Computed values

With PBE, we obtain for rock-salt ILi a TO phonon at Γ of 117 cm⁻¹. Experiment gives it a zone-centre TO phonon of 144 cm⁻¹ (NaCl structure).